Compound; Symmetry; Theory; Compression modulus [GPa]
tantalum niobium carbide (Ta4NbC4); I4/m, tetragonal; r2SCAN; 282
DyCu4Zn2 intermetallic; I4/mmm, tetragonal; r2SCAN; 116
Ba2PdO3; Immm; r2SCAN+rVV10; 101
scandium hafnium nitride (Sc2HfN3); C2/m, monoclinic; r2SCAN; 234
Ag2AlBSe4; I-4, tetragonal; r2SCAN+rVV10; 70
S2TeY4; R-3m, rhombohedral; r2SCAN+rVV10; 71
Te2O3F2; P-1; r2SCAN+D4; 30
copper tantalum oxide (CuTaO3); C2/m, monoclinic; r2SCAN; 62